Within PET-OMat-S (machine-learned potential), tetragonal V2MnRu3 (P4/mmm, No. 123) (remark: not the ground state) is found to have an incompressibility of 196 GPa.

fcc Ar (Fm-3m, No. 225) was studied in HSE06+D3 (remark: doubtful), where its harmonic mean of the directional hole effective masses equals 3.732 mₑ.